Computed values

GaAs(110) (clean surface), Al atom (bonded to 2 C and Cl, and to As of the surface) of intact adsorbed AlMe2Cl, at a coverage of 0.74/nm² by r²SCAN+rVV10 → minimum bond distance r_min(Al–C) 1.95 Å, largest bond length d(Al–C) 1.97 Å, bond length d(Al-Cl) 2.29 Å, bond length between adsorbate Al and surface As 2.55 Å, height h above the top non-H atom of the adsorbate-free slab 1.8 Å